Simulation summary

Zn3HgS3Se in Amm2 was studied in PBEsol, where its mean electron effective mass equals 0.11 electron masses.
Within r²SCAN+rVV10, a S-on-Se substitution (site 1 of 4) in GeSb4Se7 in P-3m1 (site fraction 1/21) is found to have a lattice constant a of 4.012 Å, a lattice constant c of 22.53 Å, a mean distance from the doped site to its 6 nearest neighbours of 2.936 Å and a change in volume per atom of -0.436 %.
Zr5Pb3O in P63/mcm was studied in PBEsol, where its density of states within about 0.4 eV of the Fermi level equals 0.551 states/eV per atom.
Within r2SCAN, a (100)-oriented surface of V5Ge in Cmmm (film 8.2 angstroms in thickness) is found to have a mean distance to the nearest neighbour of 2.506 Å, a distance between the film's outermost nuclei of 6.222 Å and a shortest distance between two atoms of 2.480 Å.
A Ba-on-Sr substitution (15-fold site) in Sr3Ir2Ga4 in C2/m (site fraction 1/12) was studied in r2SCAN, where its density of states within about 0.4 eV of the Fermi level equals 0.550 states/eV per atom.
A neutral H interstitial in Ag4Al3 in R3 (supercell of 28 atoms) was studied in r²SCAN+SOC, where its density of states within about 0.4 eV of the Fermi level equals 0.276 states/eV per atom.
Ga substituting for Sn in Ag4Sn2Se5 in C2/m (1 in 6) was studied in HSE06 (remark: doubtful: it includes the strain energy of another functional's geometry), where its substitution energy equals -0.09 eV.
Within r2SCAN, RhNiSi3Ge in Pm is found to have a mean distance from Si to its 4 nearest neighbours of 2.407 Å and a mean distance from Ge to its 4 nearest neighbours of 2.458 Å.